beta-SiC, point defect Fe(Si), charge +2, 2 unpaired electrons, no free-carrier scattering by r2SCAN + T-matrix and Boltzmann transport (remark: this method missed its lab check on dopants that give free carriers; the defect's scattering is probably a little low; leaves out scattering by the defect's spin or reorientation; may not be converged in the phonon mesh) → defect concentration for a 10% reduction in lattice thermal conductivity at 300 K 5.9e+18 cm^-3, defect concentration for a 50% reduction in lattice thermal conductivity at 300 K 1.2e+20 cm^-3